Computed values

Fe2Ru2CuGa7 in C2 / DFT (r2SCAN) / bulk modulus B 141 GPa
CaCl2F12 in P-3, #147 / DFT (r2SCAN) / bulk modulus B 6 GPa